Calculated properties

Task: estimate the HSE06 result for zinc sulfide in I4/m.
Answer: calculated Eg^dir 3.356 eV
Experiment gives ZnS (zincblende, F-43m) a band gap of 3.66 eV (300 K, direct).

Task: estimate the MACE-MPA-0 (machine-learned potential) result for FeCoNi2 in P4/mmm.
Answer: lowest optical phonon frequency at Γ (imaginary shown as negative) 179.9 cm-1

Q: What does PBEsol give for Ba4Li3AgAs4 in Imm2 (fixed Ba4Li3AgP4 cell) (remark: without LO-TO splitting)?
A: The highest Γ-point phonon frequency is 411 cm-1.

Task: estimate the PBEsol result for KCsMg2As2 in P4mm.
Answer: lowest optical phonon frequency at Γ (imaginary shown as negative) 67.77 cm-1

Task: estimate the r²SCAN result for Pb3SeTe2 in Immm (fixed Ba3SeTe2 cell) (remark: without LO-TO splitting).
Answer: highest Γ-point phonon frequency 76 cm-1

Task: estimate the PET-OMat-S (machine-learned potential) result for KBeSb in P63/mmc.
Answer: average volume per atom 28.1 A^3/atom

Q: What does SevenNet-l3i5 (machine-learned potential) give for TaRu3 in P63/mmc?
A: The lowest optical phonon frequency at Γ (imaginary shown as negative) is 34.20 cm-1.

Q: What does r²SCAN give for Ba2Nb2Se2OF2 in I4/mmm (remark: doubtful)?
A: The unit-cell edge length c is 19.30 Å.

Q: What does SOGGA give for Zr2Co2Sn in Cmmm?
A: The formation energy is -0.49 eV/atom.

Q: What does vdW-DF-cx give for BaPt3 in R-3m?
A: The formation energy is -0.56 eV/atom.

Task: estimate the HSE06 result for Cs2La2SSe3 in P3m1.
Answer: formation energy -2.03 eV/atom

Q: What does SevenNet-l3i5 (machine-learned potential) give for Ru2RhPt in P2/m?
A: The average volume per atom is 14.4 A^3/atom.

Q: What does r²SCAN give for Ga2Al3PAs4 in R3m?
A: The average volume per atom is 22.3 A^3/atom.

Task: estimate the r²SCAN result for Ba3Lu4O9 in R3.
Answer: direction-averaged optical dielectric constant 4.011, static refractive index n(0) averaged over directions 2.003 and birefringence (ne − no) 0.035

Q: What does HSE06 give for KTlI2 in R3m (uniaxial [11-20] strain of +4.5%, laterally clamped)?
A: The calculated Eg^dir is 3.621 eV, the energy difference ΔE with respect to the unstrained lattice is 4.568 meV per atom and the uniaxial stress (+ tensile, − compressive) is 0.691 GPa.

Q: What does SevenNet-0 (machine-learned potential) give for WFe5 in P-62m?
A: The formation energy is -0.03 eV/atom.

Task: estimate the r²SCAN result for La2Au4Zn3Cd in C222.
Answer: crystal density 10.61 g/cc, nearest-neighbor distance averaged over all atoms 2.761 Å, cell length a 5.868 Å, unit-cell edge length b 12.47 Å, unit-cell edge length c 5.878 Å and average nearest-neighbor distance around Zn (CN = 8) 2.802 Å

Q: What does PBEsol give for Ba2FeO2F2 in I4/mmm (on the lattice of Sr2FeO2F2)?
A: The calculated band gap is 0.00 eV.

Q: What does PBEsol give for Cs2CdS2 in Ibam (-0.8% equibiaxial strain in (010))?
A: The lowest optical phonon frequency at Γ (imaginary shown as negative) is 41.21 cm-1, the direction-averaged optical dielectric constant is 4.226 and the static refractive index n(0) averaged over directions is 2.056.

Task: estimate the PET-OMat-S (machine-learned potential) result for AgNi2Cu3 in P6/mmm.
Answer: GH 58.01 GPa, Young's modulus E in the Hill approximation 152.1 GPa, second-order elastic constant C11 215.7 GPa, second-order elastic constant C12 99.37 GPa, second-order elastic constant C13 80.60 GPa and second-order elastic constant C33 252.0 GPa

Q: What does HSE06 give for Cu2MnSiSe4 in I-42m?
A: The cell length a is 5.678 Å, the unit-cell edge length c is 10.98 Å, the crystal density is 4.936 g/cc, the nearest-neighbor distance averaged over all atoms is 2.365 Å, the shortest Se–neighbor distance in the first coordination shell is 2.294 Å and the longest Se bond length in the first coordination shell is 2.581 Å.

Task: estimate the r²SCAN result for MgCd3S2Se2 in R3m.
Answer: calculated Eg^dir 1.372 eV

Q: What does r²SCAN give for gallium oxide in Pbcn (+0.5% equibiaxial strain in (010))?
A: The energy difference ΔE with respect to the unstrained lattice is 0.626 meV per atom and the average in-plane stress (σxx + σyy)/2 (tensile > 0) is 2.117 GPa.

Task: estimate the BEEF-vdW result for Ti5MoN6 in P-62m (on the lattice of W5MoN6).
Answer: D(E) averaged from about 0.4 eV below to about 0.4 eV above EF 0.452 states/eV per atom, spin polarization P close to the Fermi level 5.21 % and maximum atom-resolved spin moment 0.684 μ_B

Task: estimate the LDA result for WCu in P-1.
Answer: D(E) averaged from about 0.4 eV below to about 0.4 eV above EF 0.645 states/eV per atom

Task: estimate the r²SCAN result for BaCu2InS4 in I222.
Answer: average volume per atom 22.3 A^3/atom

Task: estimate the HSE06 result for In2Ga3As3Bi2 in R3m.
Answer: calculated band gap 0.00 eV

Task: estimate the mBEEF result for MgPb2SnSe4 in C2/m.
Answer: calculated band gap 0.65 eV

Q: What does HSE06 give for Ni3CuAl4 in P4/mmm?
A: The lowest optical phonon frequency at Γ (imaginary shown as negative) is 109.5 cm-1.

Task: estimate the SCAN+rVV10 result for FrCsAt2 in P4/mmm.
Answer: average volume per atom 51.3 A^3/atom

Task: estimate the PBEsol result for Au2NaAg5 in Cmmm.
Answer: bulk modulus 105 GPa

Q: What does HSE06 give for V2Au in C2/m ([001] axis strained uniaxially by -0.8%)?
A: The D(E) averaged from about 0.2 eV below to about 0.2 eV above EF is 0.628 states/eV per atom, the energy difference ΔE with respect to the unstrained lattice is 0.289 meV per atom and the uniaxial stress (+ tensile, − compressive) is -0.970 GPa.